Calculated properties

the Ba3NF3 (010) surface in No. 11 (film thickness 6.0 Å) was studied in HISS, where its calculated direct band gap equals 2.074 eV. Within HSE06+D3, Cu2SnBr6 in No. 148 is found to have a calculated direct band gap of 1.629 eV. Within HISS, the SrCuInS3 (001) surface in No. 11 (film thickness 8.1 Å) is found to have a calculated direct band gap of 1.901 eV. Within DFT (LDA), a sheet of Sb2AsS2 in C2/m (3 layers) is found to have a calculated direct band gap of 0.635 eV.